{"formula": "InGa2Al5N8", "sg": "No. 25", "case": "neutral N vacancy (V_N) (site 2 of 6), 32-atom host supercell", "xc": "TM", "remark": "doubtful", "calculated largest eigenvalue gap in the neighborhood of the Fermi level [eV]": 1.850}
{"formula": "BaAs2O6", "sg": "C2/c", "xc": "hybrid DFT (HSE06)", "calculated largest eigenvalue gap in the neighborhood of the Fermi level [eV]": 4.981, "calculated highest occupied to lowest unoccupied eigenvalue gap [eV]": 4.981}
{"formula": "Sr2ZnO3", "sg": "No. 62", "case": "Br dopant on an O site (Br_O) (site 1 of 3), on 1 of 24 sublattice sites", "xc": "DFT (r2SCAN)", "calculated largest eigenvalue gap in the neighborhood of the Fermi level [eV]": 2.970, "calculated highest occupied to lowest unoccupied eigenvalue gap [eV]": 0.000}
{"formula": "ordered Hg0.5Zn0.5Se", "sg": "No. 31", "case": "neutral Zn vacancy (V_Zn), 32-atom host supercell", "xc": "hybrid DFT (HSE06)", "calculated largest eigenvalue gap in the neighborhood of the Fermi level [eV]": 1.018, "calculated highest occupied to lowest unoccupied eigenvalue gap [eV]": 0.000}
{"formula": "In6GaAlN8", "sg": "No. 6", "case": "neutral N vacancy (V_N) (site 8 of 8), 32-atom host supercell", "xc": "hybrid DFT (HSE06)", "remark": "doubtful: the moment doesn't fit the electron count, so bands are partly filled on this k-mesh", "calculated largest eigenvalue gap in the neighborhood of the Fermi level [eV]": 1.390, "calculated highest occupied to lowest unoccupied eigenvalue gap [eV]": 0.000, "net spin magnetisation per cell [Bohr magnetons]": 0.750, "maximum site-projected spin moment [Bohr magnetons]": 0.096}
{"formula": "Al3B2As5", "sg": "No. 160", "case": "neutral B vacancy (V_B) (site 2 of 2), 70-atom host supercell", "xc": "hybrid DFT (HSE06)", "remark": "doubtful: the cells may differ in a second way, such as a distortion that only some of them made, so their differences needn't come from the stated change", "calculated largest eigenvalue gap in the neighborhood of the Fermi level [eV]": 0.579}
{"formula": "Mg7CoGe6O21", "sg": "No. 2", "case": "closely spaced impurity pair", "xc": "r2SCANh", "remark": "doubtful", "calculated largest eigenvalue gap in the neighborhood of the Fermi level [eV]": 2.453}
{"formula": "TiVO4", "sg": "Pmc21", "case": "neutral Ti vacancy, 24-atom cell", "xc": "DFT (r2SCAN)", "calculated largest eigenvalue gap in the neighborhood of the Fermi level [eV]": 1.614, "calculated highest occupied to lowest unoccupied eigenvalue gap [eV]": 1.614}
{"formula": "MgLa2GeO6", "sg": "No. 148", "case": "In dopant on a Ge site (In_Ge), on 1 of 4 sublattice sites", "xc": "hybrid DFT (HSE06)", "calculated largest eigenvalue gap in the neighborhood of the Fermi level [eV]": 5.749, "calculated highest occupied to lowest unoccupied eigenvalue gap [eV]": 0.000, "net spin magnetisation per cell [Bohr magnetons]": 1, "maximum site-projected spin moment [Bohr magnetons]": 0.084}
{"formula": "orthorhombic Sb2S3", "case": "In dopant on a Sb site (In_Sb) (5-fold site), on 1 of 16 sublattice sites", "xc": "B3PW91", "calculated largest eigenvalue gap in the neighborhood of the Fermi level [eV]": 2.029, "calculated highest occupied to lowest unoccupied eigenvalue gap [eV]": 2.029, "measured": "undoped Sb2S3 (Pnma): band gap 1.68 eV"}
{"formula": "MgBe2Se3", "sg": "No. 9", "case": "S dopant on a Se site (S_Se) (next to 3 Be and 1 Mg), 2.78% S doping", "xc": "DFT (PBEsol)", "calculated largest eigenvalue gap in the neighborhood of the Fermi level [eV]": 2.511, "calculated highest occupied to lowest unoccupied eigenvalue gap [eV]": 2.511}
{"formula": "Cu2ZnSiS4", "sg": "Pmn21", "case": "Sc substituting for Zn, 1 in 4", "xc": "GW (G0W0@r2SCAN)", "calculated largest eigenvalue gap in the neighborhood of the Fermi level [eV]": 1.670, "measured": "undoped Cu2ZnSiS4 (orthorhombic, wurtzite-derived, Pmn21): band gap 3.25 eV"}
{"formula": "Cs3SO4F", "sg": "No. 215", "xc": "hybrid DFT (HSE06)", "calculated largest eigenvalue gap in the neighborhood of the Fermi level [eV]": 6.227, "calculated highest occupied to lowest unoccupied eigenvalue gap [eV]": 6.227}
{"formula": "ordered In0.875Al0.125P", "sg": "No. 42", "case": "neutral Li interstitial (Li_i), 32-atom host supercell", "xc": "mBEEF", "calculated largest eigenvalue gap in the neighborhood of the Fermi level [eV]": 1.440, "calculated highest occupied to lowest unoccupied eigenvalue gap [eV]": 0.000}
{"formula": "LaAuOS", "sg": "No. 67", "case": "neutral O vacancy (V_O), 32-atom host supercell", "xc": "HSE03", "calculated largest eigenvalue gap in the neighborhood of the Fermi level [eV]": 0.560, "calculated highest occupied to lowest unoccupied eigenvalue gap [eV]": 0.000, "maximum site-projected spin moment [Bohr magnetons]": 0.025}
{"formula": "Ba3HfTi2O9", "sg": "No. 38", "case": "N dopant on an O site (N_O) (next to 2 Ti), 11.1% N doping", "xc": "hybrid DFT (HSE06)", "remark": "doubtful: the step to a band edge, which was taken from another method's bands, may not hold here", "calculated largest eigenvalue gap in the neighborhood of the Fermi level [eV]": 0.636}